First-principles data

According to HSE06@PBE, a SiGeN2O(100) slab in P21, monoclinic (14.5 Å film) has a theoretical Eg^dir of 4.370 eV.